Computed values

MgSr₃P (space group Pm3̄m), neutral magnesium antisite on the strontium site, 40-atom supercell, referenced to the pure elements by LDA (remark: doubtful: it includes the strain energy of another functional's geometry) -> formation energy 1.32 eV
ordered BiSbS₁.₅Se₁.₅ (space group Pmc2₁) by r2SCAN+D3(BJ) -> volume 26.4 Å³ per atom